Computed values

crystal & space group & method & DD-r2SCANH minimum direct gap minus fundamental gap [eV] \\
\hline
Li$_2$ZnCl$_4$ (lithium tetrachlorozincate) & No. 121 & DD-r²SCANH with spin-orbit coupling & 0.00 \\
BeCO$_3$ (beryllium carbonate) & No. 28 & DD-r²SCANH & 0.30 \\
LaSeS & No. 14 & DD-r²SCANH with spin-orbit coupling & 1.25 \\
ordered Rb$_{0.5}$K$_{0.5}$Br & No. 166 & DD-r²SCANH with spin-orbit coupling & 0.00 \\
Na$_3$AcO$_3$ & No. 221 & DD-r²SCANH with spin-orbit coupling & 0.00 \\
KCu$_3$S$_2$ & No. 12 & DD-r²SCANH with spin-orbit coupling & 0.07 \\
CuBeP & F-43m & DD-r²SCANH with spin-orbit coupling & 0.89 \\
ZnGaSbTe & No. 160 & DD-r²SCANH with spin-orbit coupling & 0.00 \\
KHF$_2$ (potassium bifluoride) & No. 36 & DD-r²SCANH & 0.00 \\
PbLa$_2$Se$_4$ & No. 122 & DD-r²SCANH with spin-orbit coupling & 0.01 \\
MgBe$_2$Se$_3$ & No. 36 & DD-r²SCANH with spin-orbit coupling & 0.00 \\
chalcopyrite magnesium silicon nitride & - & DD-r²SCANH & 0.22 \\
alpha-magnesium sesquicarbide & - & DD-r²SCANH & 1.07 \\
RbKMg$_2$F$_6$ & No. 225 & DD-r²SCANH with spin-orbit coupling & 0.00 \\
NaGe$_2$N$_3$ & No. 8 & DD-r²SCANH with spin-orbit coupling & 0.08 \\
Li2Ge2O5 & Ccc2 & DD-r²SCANH with spin-orbit coupling & 0.13 \\
LuHf$_2$TaO$_8$ & No. 1 & DD-r²SCANH with spin-orbit coupling & 0.09 \\
Pb$_2$ScSbO$_6$ (lead scandium antimonate) & No. 146 & DD-r²SCANH with spin-orbit coupling & 0.00 \\
BiTeF & P63mc & DD-r²SCANH with spin-orbit coupling & 0.26 \\
YI$_3$ (yttrium iodide) & No. 194 & DD-r²SCANH with spin-orbit coupling & 0.00 \\
B1 sodium fluoride & - & DD-r²SCANH & 0.00 \\
B$_2$O$_3$ (boron oxide) & No. 5 & DD-r²SCANH & 0.00 \\
Ca$_3$SiH$_2$ & No. 63 & DD-r²SCANH & 0.00 \\
Li2SrTe2 & P-3m1 & DD-r²SCANH with spin-orbit coupling & 0.81 \\
HfS$_2$ (hafnium disulfide) & No. 186 & DD-r²SCANH with spin-orbit coupling & 0.85 \\
AuPS$_4$ & No. 2 & DD-r²SCANH with spin-orbit coupling & 0.48 \\
K2CuAlP2 & Ibam & DD-r²SCANH with spin-orbit coupling & 0.03 \\
CsBeAsO4 & F-43m & DD-r²SCANH with spin-orbit coupling & 0.00 \\
inverse spinel Zn2SnO4 & Imma & DD-r²SCANH with spin-orbit coupling & 0.00 \\
La$_3$Lu$_4$YO$_{12}$ & No. 6 & DD-r²SCANH with spin-orbit coupling & 0.00 \\
Sr$_2$CeO$_4$ (distrontium cerate) & No. 55 & DD-r²SCANH with spin-orbit coupling & 0.06 \\
Ag$_2$PdCl$_4$ (silver tetrachloropalladate) & No. 12 & DD-r²SCANH with spin-orbit coupling & 0.47 \\